At the RPBE on r2SCAN+rVV10 geometries level, single Al adatom on a free-standing h-BN monolayer containing a single N vacancy (remark: the same calculation in r2SCAN+rVV10 missed its lab check) shows a depth of the deepest binding site below the free-atom energy (positive if bound) of 1.92 eV, a penetration transition-state energy vs. free atom of 0.76 eV, an energy of the most strongly bound site measured from the adatom state on the pristine sheet of -1.96 eV and a relative energy of the pass-through transition state (zero: adatom on pristine sheet) of 0.72 eV. According to PBEsol on rescaled r2SCAN geometries, the Ru-S pair (Ru on Cu's site and S on Cu's site) in Cu [Fm-3m] (108-site supercell) (remark: the same calculation in r2SCAN missed its lab check on indium's pairs in Cu and Ag) has a binding energy of the lowest-energy configuration found (positive = attractive) of 0.217 eV. According to r2SCAN+rVV10, one Li atom adsorbed on 6% biaxially tensile-strained free-standing monolayer h-BN with a single B vacancy (remark: this method missed its lab check) has a depth of the deepest binding site below the free-atom energy (positive if bound) of 4.83 eV, a penetration transition-state energy vs. free atom of -4.24 eV, a ΔE at the most stable site vs. bulk Li of -3.20 eV, an energy relative to bulk Li at the transition state for passing through of -2.62 eV, an energy of the most strongly bound site measured from the adatom state on the pristine sheet of -4.66 eV and a relative energy of the pass-through transition state (zero: adatom on pristine sheet) of -4.07 eV. According to HSE06+rVV10 on r2SCAN+rVV10 geometries, Li on free-standing pristine graphene under +6% biaxial strain (tensile) (remark: the same calculation in r2SCAN+rVV10 missed its lab check) has a depth of the deepest binding site below the free-atom energy (positive if bound) of 1.86 eV and a penetration transition-state energy vs. free atom of 3.20 eV.